Computed values

formula & case & method & remark & C_Q (e²qQ/h) of ¹⁷O [MHz] \\
\hline
InGaZnO$_{4}$ in the amorphous state & O atom (bonded to 1 In and 2 Ga at 1.84 to 2.14 Å), quenched structure 7, no defects & HSE06 on r2SCAN geometries & such values missed their lab check; a learned potential made the glass & 4.01 \\